DFT results

HSE06 hybrid DFT run on trigonal SrCaGe [P31m], substitutional Ta impurity at the Sr site, 1 out of 9 finished: substitution energy E_sub = 3.8 eV